InGaZnO4 with an amorphous structure, Zn atom (bonded to 5 O; to 4 O without the defect; 2.48 Å from the defect) at interstitial H (charge -1; as a hydroxyl; nearest metals Zn at 2.3 Å, Zn at 2.5 Å, Ga at 2.6 Å, Zn at 2.6 Å and Ga at 2.7 Å)
functional: HSE06 on r2SCAN geometries
remark: such values missed their lab check; a learned potential made the glass; metals trap two of the electrons, and in HSE06 such forms are almost never as stable as charge +1
⁶⁷Zn C_Q: 17.7 MHz